The reaction O-H* + O-SiMe(OMe)2* → (O)2SiMe(OMe)* + MeOH (later ligand exchange; following O-H* + SiMe(OMe)3 → O-SiMe(OMe)2* + MeOH; the grafted Si is bonded to one O of the surface) on OH-terminated amorphous SiO2 (4.1 OH nm⁻²) (calculated in a cell of 1.45 square nanometers) was studied in r2SCAN+rVV10 (remark: one patch of a glass that a learned potential made), where its H-O distance at the transition state (a bond that the reaction forms, shorter of two) equals 1.20 Å, its H-O distance at the transition state (a bond that the reaction forms, longer of two) equals 1.28 Å, its Si-O distance at the transition state (a bond that the reaction forms) equals 1.93 Å, its O-H distance at the transition state (a bond that the reaction breaks, shorter of two) equals 1.15 Å, its O-H distance at the transition state (a bond that the reaction breaks, longer of two) equals 1.17 Å and its Si-O distance at the transition state (a bond that the reaction breaks) equals 1.79 Å.
An O atom (bonded to 3 In and 1 Ga; 2.77 Å from the defect) at an O vacancy holding two H (charge 0; as two H on metals; the missing O was bonded to 3 In and 1 Ga; nearest metals In at 2.1 Å, Ga at 2.2 Å, In at 2.4 Å, In at 2.4 Å and Ga at 3.7 Å) in amorphous In-Ga-Zn-O (In:Ga:Zn = 3:2:1) was studied in LAK on r2SCAN geometries (remark: such values missed their lab check; a learned potential made the glass), where its quadrupole coupling C_Q of ¹⁷O equals -1.91 MHz.
Within transition-state theory on ωB97M-V//r2SCAN+rVV10 with a CCSD(T) cluster correction, the reaction Ga(CH3)3(g) + H* → Ga(CH3)2* + CH4(g) (exchange with a surface group; the two bonds swap partners) at a surface Ge atom on H-terminated Ge(001)-(2×1) (cell cross-section 2.56 nm² parallel to the surface) (remark: not checked against measurements) is found to have a log10 of the rate of crossing the barrier in s⁻¹ (from the gas at 1 Torr, per free site, 300 °C) of -5.1, a log10 of the rate of crossing the barrier in s⁻¹ (from the gas at 1 Torr, per free site, 400 °C) of -4.2, a log10 of the rate of crossing the barrier in s⁻¹ (from the gas at 1 Torr, per free site, 500 °C) of -3.5, a log10 of the rate constant of crossing the barrier in s⁻¹ (from the adsorbed state, 300 °C) of 2.1, a log10 of the rate constant of crossing the barrier in s⁻¹ (from the adsorbed state, 400 °C) of 3.5 and a log10 of the rate constant of crossing the barrier in s⁻¹ (from the adsorbed state, 500 °C) of 4.6.
Within rev-vdW-DF2, HCO on C2H5-precovered Ru(0001) (4.9 C2H5/nm²) (1.02 nm² of surface per periodic cell) (remark: this method missed its lab check on clean surfaces; an adsorbed state may be short-lived; the layer has a lower arrangement that the search missed; the search may have missed a lower arrangement of the layer) is found to have a change in adsorption energy from the clean surface (positive if weaker) of 0.08 eV.
Within r2SCAN ΔSCF on r2SCAN+rVV10 geometries, a surface Hf atom (bonded to 3 O, 4 F and H; 2.2 Å below the adsorbate-free surface's top heavy atom) beside intact adsorbed SiHMe3 on surface-fluorinated (-111)-oriented monoclinic HfO2 (fluorine areal density 18.3 nm⁻²) (θ = 0.76 nm⁻²) (remark: its lab check passed, but had no case like this; the surface is metastable, as it has a lower form; its calibration, in a metal, may not carry over; a bond of the surface opens; less sure for a transition metal in a compound) is found to have a core-level Hf 4f7/2 binding energy (from the vacuum level of the adsorbate-free surface, calibrated to one measured line) of 24.63 eV.
Within PBEsol on HSE06 geometries, a defect pair of a Sc-on-Zr substitution and a C-on-O substitution (Sc_Zr–C_O) in monoclinic ZrO2 (P21/c, #14) (charge 0, spin 1/2, on the O site with 3 Zr at a mean 2.09 Å, about C1 symmetry, nucleus: Zr with 6 O at 2.04 to 2.34 Å and 1 C at 2.41 Å, 2.41 Å from the atom with the most spin) (remark: this charge is never the stable one) is found to have a quadrupole coupling eQVzz/h of ⁹¹Zr of -29.5 MHz and a net spin on the atom (in its Voronoi cell) of 0.053 electrons.
the aqueous cleavage of the Si-Si bond of SiF3-Si(SiH3)(GeH3)2 (a cluster model of SiGe) by HF (3 further explicit waters, etchant at 1 mol/L, associative path) was studied in ωB97M-V/C-PCM//B3LYP-D4 (remark: this method missed its lab check), where its Gibbs energy of the reactant complex relative to the separated reactants (25 °C) equals 39.9 kJ/mol, its Gibbs energy of the first intermediate relative to the separated reactants (adduct, 25 °C) equals 26.3 kJ/mol, its Gibbs energy of the second transition state relative to the separated reactants (Si-Si breaks, 25 °C) equals 94.2 kJ/mol, its Gibbs energy of the second intermediate relative to the separated reactants (with the bond broken and a new group on the center, 25 °C) equals 77.3 kJ/mol, its Gibbs energy of the third transition state relative to the separated reactants (Si-O forms and H transfer, 25 °C) equals 75.8 kJ/mol and its Gibbs energy of the product complex relative to the separated reactants (25 °C) equals -63.0 kJ/mol.
Within DD-PBE0 on HSE06 geometries, a defect pair of a Si-on-Al substitution and a Si-on-Al substitution (Si_Al–Si_Al) in theta-Al2O3 (charge -1, spin 1/2, on the Al site with 4 O at a mean 1.77 Å and the Al site with 6 O at a mean 1.93 Å, about Cs symmetry, nucleus: O with 3 Al at 1.77 to 1.82 Å, 3.25 Å from the atom with the most spin) (remark: this charge is never the stable one) is found to have an isotropic ¹⁷O hyperfine coupling a of -68.5 MHz, an axial ¹⁷O hyperfine coupling b (A∥ = a + 2b) of -7.76 MHz, a quadrupole coupling eQVzz/h of ¹⁷O of 3.57 MHz and a net spin on the atom (in its Voronoi cell) of 0.056 electrons.
the reaction N2H4* → 2 NH2* on Ir(111) precovered with 1.9 hfac per nm² (1.61 nm² cell, hfac: hexafluoroacetylacetonate) was studied in rev-vdW-DF2 (remark: not checked against measurements; the layer rearranges into a higher form than its reference, and a lower one may exist), where its reaction energy (each species adsorbed separately) equals -0.75 eV.
Zr-doped InGaZnO4 (R3m, 4% of In sites, 4.9×10²⁰ cm⁻³) (crystalline, Ga and Zn in distinct layers, ordered neutral dopants, lattice constants fixed at pristine r2SCAN values, SOC neglected) was studied in LAK on r2SCAN geometries (remark: not checked against measurements), where its dopant scattering potential for electrons (rms matrix element times cell volume, between states 0.50 Å⁻¹ apart and 0.80 eV from the band edge) equals 27 eV Å³.
Nb5B6 (Cmmm, #65) (orientation-averaged, single crystal, fully diffuse surfaces, a < b) was studied in RPBE + a Boltzmann size-effect model (remark: not checked against measurements; its bulk resistivity comes from a calculation that missed its lab check), where its square-wire resistivity at 295 K (5 nm wide) equals 38.2 μΩ cm, its square-wire resistivity at 295 K (10 nm wide) equals 25.3 μΩ cm, its square-wire resistivity at 295 K (20 nm wide) equals 18.8 μΩ cm and its square-wire resistivity at 295 K (50 nm wide) equals 15.1 μΩ cm.
Within r²SCAN, a Tc-on-Al substitution (Tc_Al) in AlN (net magnetization 0 μB (q = 0), 1 μB (q = -1), metastable geometry for q = -1) (remark: such values missed their lab check) is found to have an emission width at 0 K (hole capture at charge -1) of 0.55 eV.
Within rev-vdW-DF2 on r2SCAN+rVV10 geometries, one He atom on free-standing graphene with a four-atom hole (one C and its three neighbours) (remark: r2SCAN+rVV10 missed its lab check on the few such cases measured) is found to have an adsorption energy (in its physisorption well, negative if bound) of -0.020 eV.
A defect pair of an O-on-N substitution and a Ge-on-Si substitution (O_N–Ge_Si) in beta-Si3N4 (lowest-energy configuration for each charge state) was studied in HSE (remark: not checked against measurements), where its change in formation energy at a hydrostatic volume change of -1.5% (charge +1, Fermi level at the valence band top) equals 70 meV, its change in formation energy at a hydrostatic volume change of +1.5% (charge +1, Fermi level at the valence band top) equals -70 meV, its change in formation energy at -2% biaxial strain in the (001) plane (charge +1, Fermi level at the valence band top) equals 125 meV, its change in formation energy at +2% biaxial strain in the (001) plane (charge +1, Fermi level at the valence band top) equals -146 meV, its change in formation energy at -1% strain under uniaxial stress along [100] in the most favourable orientation (charge +1, Fermi level at the valence band top) equals 10 meV and its change in formation energy at +1% strain under uniaxial stress along [100] in the most favourable orientation (charge +1, Fermi level at the valence band top) equals -27 meV.
The band of the antisymmetric deformation of CH3 bonded to Si (2 modes per cell) at the reacting site after the step SiHMe3 → SiMe3* + H* on bare Mo(110) (1.1 nm² cell) was studied in rev-vdW-DF2 (remark: such values missed their lab check in r2SCAN+rVV10; the product may have lower forms), where its harmonic wavenumber (intensity-weighted mean) equals 1400 cm-1.
Within HSE, Ga-substituted wurtzite ZnO (cation-site fraction 12.5%) with compensating cation vacancies (cation-site fraction 6.25%) (no applied stress, one SQS realization with cell contents Zn39Ga6O48) (remark: not checked against measurements) is found to have a static permittivity perpendicular to c (at fixed strain) of 8.05 and a static permittivity along c (at fixed strain) of 9.29.
Within r²SCAN, a Si vacancy near the interface of Al2O3 on Si(001) (0.4 Å into the Si from interface 2, the lower (001) face of Si against Al2O3, at a site bonded to 2 O + 2 Si) (remark: one site in one model; includes a wider rearrangement of the stack; the carrier is trapped on other atoms nearby; its rebonding leaves an atom further out short of a bond; not converged with the cell's size; the same calculation in HSE06 missed its lab check) is found to have an effective correlation energy U (charge 0) of 0.66 eV.
The etch step *GaCl + *N + HF(g) + HF(g) → *GaCl-F + *N-H + HF(g), where F is shared with Ga and Ga (HF splitting its H-F bond over GaCl and N, with a second HF as the proton's relay) on GaN(0001) with 75 % Cl coverage relative to top-layer Ga (one N at the site coordinated before the step to Ga at 1.93, 1.94, 1.95 and 1.98 Å, 1.05 nm² simulation cell) was studied in HSE06-D3(BJ)//r2SCAN+rVV10 (remark: not checked against measurements; a higher saddle may lie on the way; other bonds change too; the polar slab has an unscreened field; the product isn't quite the equation's; the saddle covers only a later part of the step; the saddle covers only part of the step), where its reverse barrier (from an intermediate) equals 0.77 eV.
A Zn atom (bonded to 4 O; to 5 O without the defect; 2.66 Å from the defect) at an O vacancy with one H 4.0 Å away (charge -1; as H on metal; the missing O was bonded to 2 In and 2 Zn; the metals nearest to the vacant site are In at 1.3 Å, In at 1.7 Å, In at 2.8 Å, Zn at 3.8 Å and Ga at 3.8 Å) in amorphous In-Ga-Zn-O (In:Ga:Zn = 3:1:2) was studied in r²SCAN (remark: not checked against measurements; a learned potential made the glass; metals trap two of the electrons, and in HSE06 such forms are almost never as stable as charge +1; without the cell's charged background, about 0.2 eV higher per unit of positive charge; with the core hole its sign may differ), where its initial-state Zn 1s binding-energy shift (relative to its element's mean in the defect-free film) equals 0.30 eV and its initial-state Zn 1s binding-energy shift (relative to the same atom without the defect) equals 0.27 eV.
Within r2SCAN+rVV10, antipolar orthorhombic (Pbca) Hf0.5Zr0.5O2 with Sn on 6.25% of the cation sites (clamped to the polar phase's (001) plane at +2% biaxial strain, in its own lowest orientation, one quasi-random Hf15Zr15Sn2O64 cell) is found to have an effective coordination number of O of 3.4 and a mean bond length of O of 2.153 Å.
Within HSE, wurtzite ZnO with In on 8.33% of the cation sites and compensating vacancies on 4.17% of the cation sites (stress-free, one quasi-random Zn42In4O48 cell) (remark: not checked against measurements) is found to have a static permittivity perpendicular to c (at fixed strain) of 8.25 and a static permittivity along c (at fixed strain) of 11.45.
Within harmonic transition-state theory on RPBE//rev-vdW-DF2, H loss from SiH3Cl* to form SiH2Cl* and H* on the Si-terminated (112) facet of tetragonal-phase WSi2 already carrying 14.5 Si adatoms per nm² (1.24 nm² of surface per periodic cell) (remark: the surface itself rearranges; the layer rearranges into a lower form than its reference; the search may have missed a lower arrangement of the layer) is found to have a log10 of the reaction probability per collision from the gas (300 °C) of -7.0.
Within a mean-field microkinetic model on optB88-vdW//rev-vdW-DF2 (worse than guessing on published processes), the Rh(EtCp)(CO)2/CH3OH thermal ALD process for Rh on Rh(111) (doses: 10 Pa for 2 s then 100 Pa for 10 s, with 5 s purges) (remark: this model missed its lab check; the model has no sink for the precursor's carbon, so any that stays limits growth; self-limited growth, with solid C favoured; not yet steady) is found to have a net Rh growth per cycle (300 °C) of 0.19 atoms/nm².
gaseous SiMe2(NHtBu) (name: (tert-butylamido)dimethylsilicon) was studied in binary-encounter-Bethe (BEB) theory on Hartree-Fock orbitals with an ωB97M-V threshold (remark: this method missed its lab check), where its peak total electron-impact ionization cross section equals 22.0 Å².